Q: What does r2SCAN+D3(BJ) give for ZnAsS$_3$ (C2/m) (+1.5% (001) biaxial strain) (remark: without LO-TO splitting)?
A: The highest zone-center phonon is 415 cm-1.

Q: What does DFT (PBEsol) give for Al$_2$VTi$_5$C$_4$ (P$\bar{3}$m1)?
A: The volume is 12.1 Å³/atom.

Q: What does DFT (PBEsol) give for IrNb (P2/m)?
A: The formation energy is -0.51 eV/atom.

Q: What does r2SCAN meta-GGA give for AuCo$_2$Fe$_2$Ti (Imm2) (-1% (001) biaxial strain) (remark: doubtful)?
A: The lowest optical phonon at the zone centre (negative if imaginary) is 121.6 cm⁻¹.